First-principles data

Crystal  Case  Method  Remark  Initial-state ΔBE(Ga 1s) vs. the Ga mean in the defect-free film [eV]  Initial-state chemical shift of the Ga 1s XPS binding energy from the same atom's defect-free value [eV]
a-InGaZnO$_4$ obtained at a quenching rate of 3 K ps⁻¹  Ga atom (bonded to 4 O; 2.40 Å from the defect) at interstitial H (charge +1; as a hydroxyl; nearest metals Zn at 2.3 Å, Ga at 2.4 Å, In at 2.5 Å, In at 2.8 Å and Zn at 3.0 Å)  DFT (r2SCAN)  not checked against measurements; a learned potential made the glass; includes a lasting rearrangement of the glass; without the cell's charged background, about 0.2 eV higher per unit of positive charge; with the core hole its sign may differ  -0.08  0.07